Calculated properties

- amorphous InGaZnO4 of low density (5.53 g/cm³), O atom (bonded to 1 In and 2 Zn; 3.40 Å from the defect) at an O vacancy holding one H (charge -1; as H on metal; the missing O was bonded to 2 In, 1 Ga and 1 Zn; nearest metals Zn at 1.6 Å, In at 2.0 Å, In at 2.7 Å, Ga at 3.3 Å and Zn at 3.4 Å): r²SCAN (remark: such values missed their lab check; a learned potential made the glass; metals trap two of the electrons, and in HSE06 such forms are almost never as stable as charge +1; includes a lasting rearrangement of the glass) ¹⁷O quadrupole coupling C_Q (eQV_zz/h) 4.77 MHz, EFG asymmetry parameter η 0.66